First-principles data

SevenNet-l3i5 (machine-learned potential) gives SnAuLa (P6₃mc, No. 186) an E_f of -0.88 eV per atom.
r2SCAN+rVV10 gives Mn at the In position (Mn_In) in In₂Si₂O₇ (C2/m, No. 12) (substituted fraction x = 1/6) a substitution energy of 0.07 eV.
r2SCAN predicts that Au at the Ni position (Au_Ni) in wolframite WNiO₄ (substituted fraction x = 1/4) (remark: not the ground state) has a substitution energy of 4.28 eV.
HSE06+D3(BJ) gives a neutral Te-on-I antisite in HfTeHI (R3m) (28-atom cell, from the pure elements) (remark: doubtful: it includes the strain energy of another functional's geometry) a ΔEf of 1.58 eV.